{"compound": "In", "system": "(001) film, thickness ≈ 7 Å, Sb substituted for the outermost In", "method": "r2SCAN", "work function [eV]": 4.74}
{"compound": "CdI2-type FeBr2", "space_group": "P-3m1, #164", "system": "sheet, 1L nanosheet", "method": "PBEsol", "work function [eV]": 4.92}
{"compound": "RuNiGe2 (100) surface", "space_group": "Pmn21, #31", "system": "4.7-Å-thick slab", "method": "PBE", "work function [eV]": 4.62}
{"compound": "Ta6CN5 (010) surface", "space_group": "Amm2, #38", "system": "13.7-Å-thick slab", "method": "r2SCAN", "work function [eV]": 4.65}
{"compound": "SrPd2As2 (100) surface", "space_group": "I4/mmm, #139", "system": "4.4-Å-thick slab", "method": "PBEsol", "work function [eV]": 3.86}
{"compound": "YGaPb (10-10) surface", "space_group": "P-62m, #189", "system": "13.3-Å-thick slab", "method": "PBEsol", "work function [eV]": 3.52}
{"compound": "C40 TaSi2", "space_group": "P6222", "system": "(0001) surface, 6.6 Å film", "method": "LDA", "work function [eV]": 4.32, "experiment": "TaSi2 (P6222): work function 4.71 eV (298 K)"}
{"compound": "ordered Ta0.5Nb0.5Tc (110) surface", "space_group": "Fm-3m, #225", "system": "4.5-Å-thick slab", "method": "PBEsol", "work function [eV]": 4.75}